Computed values

C segregated at the fcc Rh Σ5 (210)[001] symmetric tilt GB, interstitial solute, areal density 1.24 nm⁻² / DFT-r2SCAN / minimum C-Rh distance 2.00 Å / net Bader charge of the C solute atom -0.59 e / expansion normal to the boundary relative to the clean boundary 0.06 Å